formula  system  method  remark  result
bare W(110)  reaction Hf(NMe2)4 → C8H23HfN4* + H* (by C-H scission; Hf(NMe2)4 = tetrakis(dimethylamido)hafnium) at a full inhibitor layer of phenol (bound by phenol → C6H5O* + ½ H2; 2.7 per nm²), less one molecule per cell,, 1.48 nm² cell  rev-vdW-DF2//r2SCAN+rVV10  not checked against measurements; an unconfirmed saddle; its electronic state is in doubt  E_TS − E(separated reactants) -0.23 eV; transition-state energy relative to the adsorbed state 0.65 eV; change in transition-state energy on inhibition, inhibited minus uninhibited, most favourable site on each surface 2.81 eV
clean c-TaN(100), distorted  reaction MoO2Br2 → MoO2Br* + Br*, 1.54 nm² cell, gas at 10 Pa  transition-state theory on optB88-vdW//r2SCAN+rVV10  r2SCAN+rVV10 missed its lab check on sticking probabilities; a structure isn't fully relaxed; its electronic state is in doubt; other bonds change too; the ideal slab's distortion is peculiar to this cell; the product can fall back, so it assumes a further step that takes 1 s  log10 of the site-normalised net rate (s⁻¹) at 150 °C, parallel reactions not considered -2.8; log10 of the site-normalised net rate (s⁻¹) at 250 °C, parallel reactions not considered -2.1; log10 of the site-normalised net rate (s⁻¹) at 350 °C, parallel reactions not considered -1.7; log10 of the site-normalised net rate (s⁻¹) at 450 °C, parallel reactions not considered -1.4
amorphous Si3N4 with 4.3 NH2 and 4.3 NH per nm², carrying the product of N-H* + Ru(acac)3 → N-Ru(acac)2* + Hacac  reaction Ru(acac)2* + H2 → RuH(acac)* + Hacac, 2.33 nm² cell  optB88-vdW//r2SCAN+rVV10  not checked against measurements; a higher saddle may lie on the way; an approximate top, which may be no true saddle; its edge-sharing tetrahedra may be unusually reactive; one patch of a glass that a learned potential made; the slab has a lower form  transition-state energy relative to the adsorbed state 1.26 eV; E_TS − E(separated reactants) 1.15 eV
Si(110) slab with one H adsorbed on each Si atom of the top layer  reaction Si-H* + MoOCl4 → Si-(MoOCl4·H)*, 1.25 nm² cell, gas at 10 Pa  transition-state theory on rev-vdW-DF2//r2SCAN+rVV10  this method missed its lab check on sticking probabilities; an electron probably moves on adsorption; the path was followed in a higher electronic state; with estimated vibrations  log10(k/s⁻¹) from the adsorbed state at 250 °C 3.8
hydroxylated monoclinic ZrO2(-111), with 4.5 bridging OH per nm², carrying the product of Ru(chd)(CO)3 → Ru(chd)(CO)2* + CO  H2 adsorbed, 1.33 nm² cell  transition-state theory on rev-vdW-DF2//r2SCAN+rVV10  not checked against measurements  decadic logarithm of the molecular desorption rate constant in s⁻¹ at 350 °C 13.1; decadic logarithm of the molecular desorption rate constant in s⁻¹ at 450 °C 13.1
hydroxylated wurtzite ZnO(0001), with 5.6 bridging OH per nm²  reaction O-H* + Ru(EtCp)2 → O-Ru(EtCp)* + EtCpH (Ru(EtCp)2 = bis(ethylcyclopentadienyl)ruthenium), 1.08 nm² cell, gas at 10 Pa  transition-state theory on optB88-vdW//r2SCAN+rVV10  not checked against measurements; the polar slab has an unscreened field  Arrhenius activation energy of the gaseous product's desorption step, 250 °C 1.04 eV; base-10 logarithm of the product desorption rate constant in s⁻¹ at 250 °C 8.6
amorphous HfO₂ surface with an OH density of 6.7 nm⁻²  reaction O-H* + Hf(NMe2)4 → O-Hf(NMe2)3* + HNMe2 (Hf(NMe2)4 = tetrakis(dimethylamido)hafnium) at a full inhibitor layer of phenylphosphonic acid (bound by PhPO3H2 + OH* → PC6H5O3* + H* + H2O; 3.3 per nm²), 1.19 nm² cell, gas at 10 Pa  transition-state theory on HSE06-D3(BJ)//r2SCAN+rVV10  not checked against measurements; a lower path may exist; a surface atom is drawn up, over an unknown barrier; one patch of a glass that a learned potential made; with estimated vibrations  log10 of the site-normalised net rate (s⁻¹) at 150 °C, parallel reactions not considered -26.3; log10 of the site-normalised net rate (s⁻¹) at 250 °C, parallel reactions not considered -22.3; log10 of the site-normalised net rate (s⁻¹) at 350 °C, parallel reactions not considered -19.5
amorphous Al₂O₃ surface with an OH density of 7.2 nm⁻²  reaction O-H* + GaCl3 → O-GaCl2* + HCl at a full inhibitor layer of aniline (bound by aniline + OH* → C6H6N* + H2O; 4.5 per nm²), 1.11 nm² cell  rev-vdW-DF2//r2SCAN+rVV10  not checked against measurements; one patch of a glass that a learned potential made; the slab has a lower form; the top may be a constrained point on the way into the layer  E_TS − E(separated reactants) 1.12 eV; change in transition-state energy on inhibition, inhibited minus uninhibited, most favourable site on each surface 1.78 eV